Computed values

Compound & Symmetry & Method & Result \\
\hline
Y3Mg3Au2Zn & P-62m & r²SCAN & volume-normalised absorption cross-section of a small spherical particle in water over 400–700 nm 21 μm²/μm³; volume-normalised absorption cross-section of a small spherical particle in water over 700–1350 nm 5.0 μm²/μm³ \\
Nb2VPd & P4/mmm & r²SCAN & volume-normalised absorption cross-section of a small spherical particle in water over 400–700 nm 12 μm²/μm³; volume-normalised absorption cross-section of a small spherical particle in water over 700–1350 nm 3.4 μm²/μm³ \\
C5H6N10O & P-1 & r2SCAN+rVV10 & E_form 0.10 eV per atom \\
KLaSi(CN2)4 & P21212 & r²SCAN & energy above the convex hull 27 meV/atom; cohesive energy 5.83 eV per atom; density 2.44 g/cc \\